DFT results

free-standing ZrO$_2$ slab (parent phase: polar orthorhombic Pca21, orientation: (010), cation layers: 6), 2×1 surface supercell, polar axis c, bare, 1 Ge on the Zr sublattice per 54 Å² cell, dopants in the middle layers
functional: r²SCAN+rVV10
remark: not checked against measurements
ECN_av(Ge): 4.9
average bond length around germanium: 1.851 Å
mean Ge Bader charge: 2.47 e
bond-vector change averaged over bonds far from the dopants: 0.15 Å